First-principles data

- Sc3Sb2S in P-3m1: HISS density of states within about 0.2 eV of the Fermi level 0.257 states/eV per atom
- Ta-Mo-Pd compound TaMoPd2 in Cmmm: MS-B86bl density of states within about 0.2 eV of the Fermi level 0.682 states/eV per atom, mean Fermi velocity 4.176 10⁵ m/s
- L11 PtPd in R-3m: HISS density of states within about 0.2 eV of the Fermi level 1.041 states/eV per atom, mean Fermi velocity 5.094 10⁵ m/s
- ordered Ti3Te0.5Se1.5 in Amm2: rVV10 density of states within about 0.2 eV of the Fermi level 0.579 states/eV per atom
- Mn5Ge in P-3m1: DFT-HSE06 density of states within about 0.2 eV of the Fermi level 0.472 states/eV per atom, spin polarisation near the Fermi level -58.63 %, shear modulus (Hill average) 29.68 GPa, Young's modulus (Hill average) 76.16 GPa, elastic constant C11 134.4 GPa, elastic constant C12 29.29 GPa
- CoNi5 in P-6m2: OFR2 density of states within about 0.2 eV of the Fermi level 1.479 states/eV per atom, spin polarisation near the Fermi level -78.60 %, largest spin moment on one atom 1.758 μB
- rhenium aluminum boride (ReAlB4) in P6/mmm: DFT-HSE06 density of states within about 0.2 eV of the Fermi level 0.237 states/eV per atom, shear modulus (Hill average) 119.3 GPa, Young's modulus (Hill average) 311.7 GPa, elastic constant C11 610.2 GPa, elastic constant C12 207.9 GPa, elastic constant C13 68.92 GPa
- Hf-Ti-Mo-Pd compound HfTiMoPd in P4mm: DFT (LDA) density of states within about 0.2 eV of the Fermi level 0.630 states/eV per atom, mean Fermi velocity 3.676 10⁵ m/s
- Ca-La-Au-Cu compound CaLaAuCu in P3m1, fixed CaLaIrCu cell: r2SCAN+SOC density of states within about 0.2 eV of the Fermi level 0.872 states/eV per atom, mean Fermi velocity 2.666 10⁵ m/s
- Mg6ZnSi in Pm-3: DFT (LDA) (remark: doubtful) density of states within about 0.2 eV of the Fermi level 0.298 states/eV per atom
- Mg2Rh3In in Cmmm, -2.25% uniaxial strain along [100], other dimensions held: DFT-r2SCAN density of states within about 0.2 eV of the Fermi level 0.362 states/eV per atom, energy relative to the unstrained cell 6.374 meV/atom, uniaxial stress, positive in tension -6.120 GPa
- La-Au compound LaAu in Cmcm, fixed LaNi cell: r2SCAN+rVV10 density of states within about 0.2 eV of the Fermi level 0.643 states/eV per atom, mean Fermi velocity 4.944 10⁵ m/s
- Sc-Cu-In compound Sc2CuIn in P4/mmm: DFT (LDA) density of states within about 0.2 eV of the Fermi level 0.859 states/eV per atom, mean Fermi velocity 2.843 10⁵ m/s
- Sr-Mg-Cu-Zn compound SrMgCu2Zn2 in P-3m1: DFT (LDA) density of states within about 0.2 eV of the Fermi level 0.432 states/eV per atom
- LaCu2GeSi in I4mm: DFT-r2SCAN density of states within about 0.2 eV of the Fermi level 0.277 states/eV per atom
- Ca-Au-Zn compound CaAuZn3 in I4mm: DFT-r2SCAN density of states within about 0.2 eV of the Fermi level 0.439 states/eV per atom